First-principles data

neutral complex [Pt(CH2N5)2(H2O)2] in water, square planar, singlet, ligand bound by 2 ring N; ligand, in any protonation state: 5-aminotetrazolate; ωB97M-V/SMD//B3LYP-D4 with no outer waters; IAO charge on Pt 0.85 e; mean intrinsic atomic orbital charge per 5-aminotetrazolate ligand -0.58 e; mean IAO charge of the aqua ligands 0.15 e; net atomic charge of the most positive H from IAO population analysis 0.448 e